alpha-NaBH4 in F-43m
functional: PBE
volume per atom: 9.6 A^3/atom

Ti₃V₂Sb₃ in P6₃/mcm
functional: PBEsol
volume per atom: 17.4 A^3/atom

Ca₅Sn₃ in I4/mcm, no spin
functional: r2SCAN
volume per atom: 30.7 A^3/atom

Sc₅CAs₃ in P6₃/mcm
functional: r2SCAN
volume per atom: 17.7 A^3/atom

NaTaF₄ in P2₁/c
functional: r²SCAN+rVV10
volume per atom: 13.7 A^3/atom

Cs2Zr(BO3)2 in R-3m
functional: r²SCAN+rVV10
volume per atom: 15.3 A^3/atom

Heusler Ru₂MnSb
functional: r²SCAN+rVV10
volume per atom: 14.8 A^3/atom

Cs₂AgBi in Cmme
functional: HSEsol
volume per atom: 43.8 A^3/atom